Calculated properties

Calculations on ordered LiBr$_{0.5}$I$_{0.5}$(1 1 0) [I$\bar{4}$2d, tetragonal] (film 4.3 angstroms in thickness) with r2SCAN yield an ionization potential of 7.23 eV. With optB88-vdW, we obtain for an atomically thin sheet of ordered Hf$_{0.2}$Zr$_{0.8}$Se$_2$ [C2/m, monoclinic] (layer number N = 1) an ionization potential of 5.88 eV. When CuInS2 (I-42d) is measured, the ionisation energy is 5.05 eV. With LDA, we obtain for the (11$\bar{2}$0) facet of CuInS$_2$ (copper indium sulfide) [R3m, rhombohedral] (film 7.8 angstroms in thickness) an ionization potential of 5.04 eV. With TASK, we obtain for the (11-20) surface of GaAlPAs [P3m1] (3.9 Å film) an ionization potential of 6.01 eV. With LDA, we obtain for a film, in (11$\bar{2}$0) orientation, of AgInSe$_2$ (silver indium selenide) (thickness t ≈ 9 Å (ordered-cell indices)) an ionization potential of 5.52 eV. With HSE06, we obtain for an atomically thin sheet of HgTeCl an ionization potential of 5.82 eV. Calculations on an atomically thin sheet of AgC$_4$N$_3$ (silver tricyanomethanide) [Ima2, orthorhombic] (layer number N = 1) with HISS yield an ionization potential of 6.90 eV. Calculations on KAuSe(0 1 0) [Cmcm, orthorhombic] (film 16.3 angstroms in thickness) with r2SCAN+D3(BJ) yield an ionization potential of 4.52 eV. Calculations on K$_2$Na$_2$HgAs$_2$(11$\bar{2}$0) [R$\bar{3}$m, rhombohedral] (film 8.0 angstroms in thickness) with r2SCAN yield an ionization potential of 3.15 eV. Calculations on Rb$_2$HOCl(0 1 0) [P2$_1$/m, monoclinic] (film 8.8 angstroms in thickness) with r2SCAN yield an ionization potential of 4.91 eV. Calculations on xenotime-type scandium arsenate(1 1 0) (film 9.5 angstroms in thickness) with PBEsol yield an ionization potential of 7.88 eV. Calculations on BaCaCdAsBi(1 0 0) [Cmc2$_1$, orthorhombic] (film 4.6 angstroms in thickness) with SG4 yield an ionization potential of 2.81 eV. With PBEsol, we obtain for MgBeZn$_2$Te$_4$(11$\bar{2}$0) [P3m1, trigonal] (film 8.5 angstroms in thickness) an ionization potential of 5.45 eV. Calculations on a film, in (010) orientation, of Li$_2$PbO$_3$ (lithium metaplumbate) (thickness ~14 Å, Sn replacing the outermost Pb atoms) with r2SCAN yield an ionization potential of 6.08 eV. Calculations on a film, in (11$\bar{2}$0) orientation, of ordered K$_{0.5}$Na$_{0.5}$GeAs (thickness ~8 Å, Ag replacing the outermost Na atoms) with HSE12s (remark: doubtful: the cells may differ in a second way, such as a distortion that only some of them made, so their differences needn't come from the stated change) yield an ionization potential of 3.61 eV. Calculations on a sheet of Pt3TeS4Se [R3] (2 layers) with rMS-RPBEl (remark: doubtful) yield an ionization potential of 4.52 eV.